First-principles data

Within r2SCAN meta-GGA, a sheet of 1T-PtSe2 (P-3m1) (3 layers) (remark: doubtful: it includes the strain energy of another functional's geometry) is found to have a cleavage energy of -0.1 J/m². Within DFT (PBE), ZrTiO2 (P321, #150) is found to have an E_f of -2.6 eV/atom. Within DFT (PBE), the (010) surface of MgZn3O4 (Cm) (6.6 Å film) is found to have an ionization potential of 5.9 eV. Within DFT-LDA, the MgGeO3 ilmenite (11-20) surface (4.9 Å thick film) is found to have an ionization potential of 7.2 eV. Within PBE+D3(BJ), an atomically thin sheet of ZrAsBr (P3m1, #156) (1L) is found to have a calculated smallest valence-to-conduction band gap at the same k-point of 1.769 eV. Within PET-OMat-S (machine-learned potential), Ti5VC6 (C2/m) is found to have a bulk modulus B_0 of 254 GPa. Within DFT (PBE), a neutral Sn antisite on the S site in a sheet of HfSnS2Se2 (36-atom simulation cell) is found to have a near-Fermi-level density of states (DOS, window half-width ≈ 0.4 eV) of 0.117 states/eV per atom. the HfSiO4 (010) surface (Cmmm, #65) (13.0 Å thick film) was studied in DFT-LDA, where its electron affinity (EA) equals 6.1 eV. A Sb substitutional on Ge in Ti4Si3Ge (Fmmm, #69) (1 out of 4) was studied in r2SCAN meta-GGA, where its near-Fermi-level density of states (DOS, window half-width ≈ 0.4 eV) equals 0.581 states/eV per atom. The (10-10) surface of TaNbC2 (R-3m) (3.7 Å film) was studied in vdW-DF-cx, where its near-Fermi-level density of states (DOS, window half-width ≈ 0.2 eV) equals 0.487 states/eV per atom. Within RPBE, a sheet of TiCl3 is found to have a work function Φ of 5.3 eV. Within DFT-LDA, YSiGeTaO8 (I-4) is found to have a cell volume per atom of 10 Å³/atom. Within DFT (PBEsol), Pb3S2Se (I4/mmm) is found to have a calculated energy separation between the highest filled and lowest empty states of 0.152 eV. Within DFT (PBEsol), the VZn3 (111) surface (Pm-3m, #221) (8.7 Å thick film) is found to have a near-Fermi-level density of states (DOS, window half-width ≈ 0.2 eV) of 1.048 states/eV per atom. the CoFe (100) surface (Cmmm, #65) (6.9 Å thick film) was studied in PET-OMat-S (machine-learned potential), where its surface energy per unit area equals 2.7 J/m². the In2TeS (100) surface (Pmn2_1, #31) (8.4 Å thick film) was studied in PW91, where its electron affinity (EA) equals 4.6 eV. Mg5Hg3 (P6_3/mcm, #193) was studied in PBE+D3(BJ), where its near-Fermi-level density of states (DOS, window half-width ≈ 0.4 eV) equals 0.286 states/eV per atom. The (010) surface of Hg3ZnSe2Te2 (Cm) (6.6 Å film) was studied in DFT (PBEsol), where its surface energy per unit area equals 0.2 J/m². Within vdW-DF-C09, Hf2ZrC3 (C2/m, #12) is found to have a near-Fermi-level density of states (DOS, window half-width ≈ 0.4 eV) of 0.154 states/eV per atom. The (111) surface of Au (Fm-3m) (11.8 Å film) was studied in WC, where its near-Fermi-level density of states (DOS, window half-width ≈ 0.2 eV) equals 0.303 states/eV per atom. Within RPBE, a Cd substitutional on Na in Na2BaNBr (P4/mmm, #123) (dopant: Cd, 12.5%) is found to have a near-Fermi-level density of states (DOS, window half-width ≈ 0.4 eV) of 0.154 states/eV per atom. Within rev-vdW-DF2, an atomically thin sheet of LiSbO2 (P4mm, #99) (layer count 2) is found to have an ionization potential of 4.9 eV. A neutral vacant S site (next to 5 Mg and 1 Zn) in Mg3Zn2S5 (I4/mmm, #139) (pure-element reservoirs, 50-atom supercell) was studied in PET-MAD-S 1.6+D3(BJ) (machine-learned potential), where its energy of formation equals 3.6 eV. Within PET-MAD-S 1.6+D3(BJ) (machine-learned potential), Cs5Ca2As3 (I4/mmm, #139) is found to have an E_f of -0.7 eV/atom.